Simulation summary

Calculations on V4NiGa (Cmmm, no. 65) with r2SCAN+SOC yield a density of states within about 0.2 eV of the Fermi level of 0.671 states/eV per atom.